We ran DD-r2SCAN on P on Ga's site in zinc-blende GaP [F-43m] (net spin 0 μB at charge 0 and 1 μB at charge -1) (remark: such values missed their lab check) and found that its free-to-bound emission linewidth at 0 K (hole capture in charge state -1) is 0.20 eV.
We ran r2SCAN molecular dynamics on one impact of a neutral 25 eV Ar atom on (101) surface of α-cristobalite (SiO2) with 4.9 F nm⁻² (incident at 90° to the surface plane, undeflected path 0.67 Å from F and 1.21 Å from Si, respectively 0.9 Å above and 0.6 Å below the highest host atom, depth positive below that atom, target temperature 0 K) (remark: one trajectory, not a mean) and found that its Ek(slab) after 54.7 fs is 9.90 eV, its Ek(slab) after 102.6 fs is 8.79 eV, its Ek(slab) after 122.7 fs is 8.82 eV, its Ek(slab) after 141.4 fs is 8.37 eV, its Ek(slab) after 177.4 fs is 8.72 eV and its Ek(slab) after 219.4 fs is 7.18 eV.
We ran HSE06 ΔSCF on r2SCAN geometries on an O atom (of a hydroxyl; neighbours Ga at 1.92 Å (which has 4 O), Zn at 2.03 Å (4 O), Zn at 2.25 Å (5 O); H at 0.982 Å; 0.98 Å from the defect) at an O vacancy holding two H (charge +2; as one H on metal and a hydroxyl; the missing O was bonded to 4 Zn; nearest metals Zn at 1.8 Å, Zn at 1.9 Å, Zn at 2.1 Å, Zn at 2.4 Å and Zn at 3.4 Å) in gallium zinc oxide (amorphous, 1 Ga per 2 Zn) (remark: a learned potential made the glass; without the cell's charged background, about 0.2 eV higher per unit of positive charge) and found that its O 1s BE shift vs. mean O BE of the defect-free film is 1.26 eV.
When the etch step *AlF + *N + HF(g) + H2O(g) → *AlF-F + *N-H + H2O(g), where F is shared with Al (HF splitting its H-F bond over AlF and N, with H2O as the proton's relay) on F/H-terminated AlN(10-10) (one F per surface Al, one H per surface N) (0.93 nm² supercell) is calculated with RPBE//r2SCAN+rVV10 (remark: not checked against measurements), the simultaneous adsorption energy of both reactant molecules (below zero when bound) is -0.52 eV, the energy of reaction for infinitely separated reactants and products is 2.15 eV, the energy of the separated products relative to the separated reactants for the best site found is 0.70 eV and the ΔE_rxn from isolated reactants to adsorbed products (before desorption) is 2.02 eV.
When a single adatom of Na on a one-layer-thick MoTe2 sheet is calculated with HSE06+D3(BJ)//r2SCAN+rVV10 (remark: the same calculation in r2SCAN+rVV10 missed its lab check on metal adatoms), the adatom binding energy relative to the free atom (negative = bound) is -1.436 eV.
When the gas-phase insertion Ti(CH3)2Cp2 + SiH2 → Ti(SiH2CH3)(CH3)Cp2 is calculated with PW6B95-D3(BJ)//ωB97X-D3(BJ) (remark: the same calculation in ωB97M-V missed its lab check on transition metals' reaction enthalpies), the ΔH_rxn at 298 K is -291.2 kJ/mol.
We ran r²SCAN on a Ga atom (bonded to 4 O; 3.45 Å from the defect) at an O vacancy holding one H (charge -1; as H on metal; the missing O was bonded to 1 In and 2 Ga; nearest metals Ga at 1.8 Å, In at 2.4 Å, Ga at 2.8 Å, In at 3.4 Å and Ga at 3.5 Å) in In-Ga-Zn oxide (amorphous, 3:2:1 metal atomic ratio) (remark: not checked against measurements; a learned potential made the glass; it may ionize in a larger cell; metals trap two of the electrons, and in HSE06 such forms are almost never as stable as charge +1; without the cell's charged background, about 0.2 eV higher per unit of positive charge; with the core hole its sign may differ) and found that its initial-state Ga 1s core-level binding energy shift relative to the Ga average in the defect-free film is 0.00 eV and its initial-state Ga 1s core-level shift (CLS) from the same atom's binding energy in the pristine structure is 0.04 eV.
We ran DD-PBE0 on r2SCAN geometries on interstitially incorporated Ag in amorphous Ta2O5 (q = +1, cell-to-cell mean) (remark: not checked against measurements; a learned potential made the glass; a lower path may be missing) and found that its barrier to diffuse 10 Å from its lowest-energy site is 1.45 eV.
We ran r²SCAN on the interstitial-interstitial B–H complex in Mo [Im-3m] (3.60 Å pair in a 108-site cell, first shells of 6 Mo for B and 4 Mo for H, 1 host atom common to both) (remark: not checked against measurements) and found that its binding energy Eb (positive values indicate an attractive interaction) is 0.082 eV.
When an O atom (bonded to 2 In and 1 Ga; 3.94 Å from the defect) at interstitial H (charge +1; as a hydroxyl; nearest metals Ga at 2.4 Å, In at 2.6 Å, In at 2.7 Å, In at 2.9 Å and In at 3.1 Å) in indium gallium oxide (amorphous, 3 In per 1 Ga) is calculated with LAK on r2SCAN geometries (remark: such values missed their lab check; a learned potential made the glass), the ¹⁷O quadrupole coupling C_Q (eQV_zz/h) is 3.44 MHz.
We ran r2SCAN+rVV10 on antipolar orthorhombic (Pbca) Hf0.5Zr0.5O2 with Sr on 6.25% of the cation sites and W on 6.25% of the cation sites (stress-free, one quasi-random Hf14Zr14Sr2W2O64 cell) (remark: not checked against measurements) and found that its pseudocubic short-axis length is 5.042 Å, its intermediate pseudocubic lattice constant is 5.096 Å and its long-axis lattice parameter of the pseudocubic cell is 5.247 Å.
We ran r²SCAN on Cd on Ga's site next to Mn on Ga's site in wurtzite GaN [P63mc] (in its lowest form at each charge) (remark: not checked against measurements) and found that its E(+/0) - E_VBM is 0.84 eV, its pressure coefficient of the energy separation from the VBM up to the (+1/0) level is 3 meV/GPa and its pressure coefficient of EC − ε(+1/0) is 32 meV/GPa.
When (V_O + N) near the interface of β-Ga2O3(-201) with overlying amorphous Al2O3 (1.1 Å deep in a-Al2O3, measured from interface 1) is calculated with TASK (remark: one site in one model; the same calculation in HSE06 missed its lab check), the thermodynamic transition level ε(0/-1) relative to the β-Ga2O3 VBM is 2.36 eV.
When diffusion of the Al self-interstitial along the coincidence interface of NiAl(110) with Ta-terminated WC-type TaN(0001) (surface cell ratio 13:20, misorientation 16.1°, ε1 = 1.5% and ε2 = -0.6% in TaN) is calculated with RPBE (remark: the same calculation in r2SCAN missed its lab check; an idealized interface; the defect's lowest form includes an antisite, and might come apart), the defect segregation energy with respect to bulk NiAl (negative = bound) is -3.33 eV.
When Na_1 on Au(111) is calculated with GGA-PBEsol (remark: the same calculation in r2SCAN+rVV10 missed its lab check on barriers), the hopping diffusion barrier E_hop along the lowest-barrier direction is 0.022 eV.
When the band of the skeletal bend at Sn bonded to six O (mixed with the Hf-O stretch of O bonded to Hf and three Sn; skeletal bend at Hf bonded to three Cl and three O; one mode per cell) at the reacting site after the step HfCl4 → HfCl3* + Cl* on bare (110) surface of rutile SnO2 (1.3 nm² supercell) is calculated with GGA-PBEsol (remark: not checked against measurements; the product may have lower forms; less sure, as it couples to atoms that were held; rough, from few k-points), the infrared band strength per cell, summed over the two in-plane axes is 140 km/mol.
We ran r2SCAN-D4//ωB97X-D3(BJ) on the product complex (PC) for the ligand exchange IrF6(g) + Ga(CH3)3(g) → Ir(CH3)F5(g) + Ga(CH3)2F(g) (spin multiplicity 4) (remark: not checked against measurements; strong spin-orbit coupling is left out) and found that its 298 K enthalpy referenced to the isolated reactants is -284.2 kJ/mol.
We ran rev-vdW-DF2 on Ir(C2H4)2(acac) adsorbed on Ir(211) precovered with 7.7 NH per nm² (1.82 nm² cell, acac: acetylacetonate) and found that its adsorbate net charge from Bader charge analysis is -0.03 e, its Δφ on adsorption is 0.05 eV and its upper end of the adsorbate's harmonic vibrational spectrum is 3104 cm^-1.
We ran one-shot HSE06 on r2SCAN+rVV10 orbitals and geometries on a free-standing (10-10) film of 6 cation layers cut from wurtzite (P63mc) GaN (2×1 cell, bare, doped with 1 Sc for Ga per 33 Å² cell, dopants in the second cation layer) (remark: the same calculation in r2SCAN+rVV10 missed its lab check) and found that its dopant segregation energy referenced to the mid-film site, negative when segregation is favored is -0.028 eV per Sc.
We ran r2SCAN+rVV10//rev-vdW-DF2 on the reaction Al(C2H5)3* → Al(C2H5)2* + C2H5* on Al-terminated RuAl(100) precovered with 11.2 F per nm² (1.07 nm² cell) (remark: the same calculation in rev-vdW-DF2 missed its lab check on clean surfaces' barriers; the layer rearranges into a higher form than its reference, and a lower one may exist; any barrier to entering the layer is left out) and found that its energy of the activated complex relative to the reactant in the gas phase is -1.45 eV.
When (111) cleavage with Co replacing Rh atoms at the fracture plane in Rh [Fm-3m] (cobalt sheet concentration 4.0/nm², equivalent to 1 in every 4 primitive planar cells, neutral supercell, split at an interlayer distance of 2.19 Å) is calculated with r²SCAN (remark: r2SCAN probably overstates the clean faces' magnetism), the largest local moment μ_max in the unrelaxed, widely separated halves is 2.30 μ_B.
When the reaction O-InCl2* + H2O → O-InCl(OH)* + HCl (co-reactant's ligand exchange; following O-H* + InCl3 → O-InCl2* + HCl; the grafted In is bonded to one O and two OH of the surface) on hydroxylated (010) surface of β-Ga2O3 with terminal and bridging OH densities of 5.8 and 5.8 nm⁻², respectively (surface cell area 1.37 nm²) is calculated with transition-state theory on rev-vdW-DF2//r2SCAN+rVV10 (remark: r2SCAN+rVV10 missed its lab check on barriers; the barrier may be largely the molecule's release from another site; the products lie above the transition state), the base-10 logarithm of the per-site rate (s⁻¹, per free site) of barrier crossing from the gas at 1 Torr and 100 °C is -1.5, the base-10 logarithm of the per-site rate (s⁻¹, per free site) of barrier crossing from the gas at 1 Torr and 200 °C is -0.9, the base-10 logarithm of the per-site rate (s⁻¹, per free site) of barrier crossing from the gas at 1 Torr and 300 °C is -0.5, the base-10 logarithm of the per-site rate (s⁻¹, per free site) of barrier crossing from the gas at 1 Torr and 400 °C is -0.1, the log₁₀ of the first-order rate constant for reaction from the adsorbed state, in s⁻¹, at 100 °C is 0.7 and the log₁₀ of the first-order rate constant for reaction from the adsorbed state, in s⁻¹, at 200 °C is 3.3.
We ran HSE06 on r2SCAN geometries on an O atom (bonded to 3 In and 1 Zn; 2.98 Å from the defect) at an O vacancy (charge +2; the missing O was bonded to 2 In and 2 Zn; nearest metals In at 2.1 Å, Zn at 2.4 Å, In at 2.6 Å, Zn at 2.8 Å and Zn at 2.8 Å) in In-Ga-Zn oxide (amorphous, 5:1:3 metal atomic ratio) (remark: such values missed their lab check; a learned potential made the glass; includes a lasting rearrangement of the glass) and found that its ¹⁷O quadrupole coupling C_Q (eQV_zz/h) is -1.93 MHz.
When a vacancy on the Si site near the interface of the HfO2/SiO2 layers on Si(110) (interface 1: upper (110) face of Si next to SiO2, distance into Si: 2.8 Å, site coordination: 4 Si) is calculated with HSE (remark: one site in one model; this method missed its lab check), the isotropic Si-29 hyperfine coupling constant of the atom with the largest spin density, charge state -1 is -643.2 MHz.
When substitutional P_Ti at the coincidence-site interface of C54-structure TiSi2(001) with TiN(111) terminated by N (one solute atom in 1.38 nm², cells matched 7:19 at the surfaces, in-plane twist 4.2°, TiN strains -3.1% and -3.6%, abc setting ordered shortest to longest) is calculated with RPBE (remark: the same calculation in r2SCAN missed its lab check; an idealized interface, with no sites tried inside the TiN; the fracture surfaces are metastable; the conductor would break within itself first), the change in ideal work of separation per segregant atom, Rice-Wang thermodynamic model, segregant on the TiSi2 fracture surface (negative if embrittling) is -4.12 eV.
We ran collision-limit rate theory on ωB97M-V//ωB97X-D3(BJ) on the gas-phase ligand exchange InCl3 + Al(N(CH3)2)3 → In(N(CH3)2)Cl2 + Al(N(CH3)2)2Cl (remark: not checked against measurements; no saddle was found, and the real rate may be far lower; the pair may be trapped as a complex) and found that its decadic logarithm of an upper limit on the probability that a collision results in reaction at 100 °C in the high-pressure limit is -0.1, its decadic logarithm of an upper limit on the probability that a collision results in reaction at 200 °C in the high-pressure limit is -0.1, its decadic logarithm of an upper limit on the probability that a collision results in reaction at 300 °C in the high-pressure limit is -0.1 and its decadic logarithm of an upper limit on the probability that a collision results in reaction at 400 °C in the high-pressure limit is -0.1.
We ran r²SCAN on an O atom (bonded to 2 Ga and 1 Zn; to 2 Ga and 2 Zn without the defect; 2.90 Å from the defect) at an O vacancy (charge 0; the missing O was bonded to 2 Ga and 1 Zn; nearest metals Ga at 1.4 Å, Ga at 1.6 Å, Zn at 2.4 Å, Ga at 3.1 Å and Ga at 3.3 Å) in gallium zinc oxide (amorphous, 2 Ga per 1 Zn) (remark: such values missed their lab check; a learned potential made the glass) and found that its ¹⁷O quadrupole coupling C_Q (eQV_zz/h) is 4.22 MHz and its quadrupolar asymmetry is 0.70.
When the complex formed by N incorporated on the C sublattice and N incorporated on the C sublattice in 4H-SiC [P63mc] (ground-state configuration in each charge state) is calculated with HSE (remark: the pair may not be bound; a charge isn't stable at this strain; not checked against measurements), the thermodynamic transition level ε(+2/+1) relative to the valence band maximum at a hydrostatic volumetric strain of +1.5% is 2.782 eV, the ε(+2/+1) − E_VBM at +2% biaxial (001) strain is 2.597 eV and the (+2/+1) charge transition level above the VBM at +1% strain under uniaxial stress along [100], most favorable defect orientation is 2.708 eV.
We ran HSE on the complex formed by N incorporated on the O sublattice and Na incorporated on the Zn sublattice in wurtzite ZnO (charge +2, spin 1, about C1 symmetry, nucleus: Na with 3 O at 2.13 to 2.21 Å and 1 N at 2.77 Å, part of the defect, 2.77 Å from the atom with the most spin) (remark: the isotropic part lacks core polarization) and found that its principal ²³Na hyperfine coupling constant (smallest in magnitude) is 1.94 MHz, its principal component of the sodium-23 hyperfine interaction with the second-largest magnitude is 2.41 MHz and its ²³Na A-tensor eigenvalue with the largest absolute value is 6.05 MHz.
When a surface O atom (bonded to 2 Zr, and to Mo of the adsorbate; 0.1 Å above the adsorbate-free surface's top heavy atom) beside intact adsorbed MoOCl4 on bare, unpassivated (-111) surface of the monoclinic polymorph of ZrO2 (adsorption density 0.75 nm⁻²) is calculated with r2SCAN on r2SCAN+rVV10 geometries (remark: partly dissociated, with a bond stretched by over 18%), the ground-state Bader charge of O is -1.10 e and the Bader charge of O with the core hole (hole charge included) is -0.74 e.
When an O atom (neighbours Ga at 1.92 Å (which has 4 O), Ga at 1.94 Å (5 O), Ga at 1.97 Å (4 O), In at 2.51 Å (5 O)) in reduced-density amorphous InGaZnO4 (ρ = 4.75 g cm⁻³) (no defects, quench #1, broadening = 1 eV, energy calibrated to expt. ZnO peak) is calculated with r2SCAN with a full core hole (remark: such values missed their lab check; a learned potential made the glass), the O K-edge onset energy (σ = 0.25 Mb) is 532.83 eV, the centroid energy of the O K-edge absorption spectrum between 528 and 548 eV is 538.59 eV and the photon energy at the only peak of the oxygen K-edge X-ray absorption spectrum is 535.2 eV.
We ran LAK ΔSCF on r2SCAN geometries on an In atom (neighbours O at 2.05, 2.11, 2.18 and 2.23 Å; H at 1.71 Å; nearest metal Ga at 3.21 Å; 1.71 Å from the defect) at an O vacancy holding one H (charge -1; as H on metal; the missing O was bonded to 2 In and 1 Ga; nearest metals In at 1.6 Å, Ga at 1.8 Å, In at 2.5 Å, Ga at 3.1 Å and Ga at 3.3 Å) in amorphous In-Ga oxide (In:Ga = 1:2) (remark: not checked against measurements; a learned potential made the glass; metals trap two of the electrons, and in HSE06 such forms are almost never as stable as charge +1; without the cell's charged background, about 0.2 eV higher per unit of positive charge) and found that its In 3d BE shift vs. mean In BE of the defect-free film is -0.69 eV.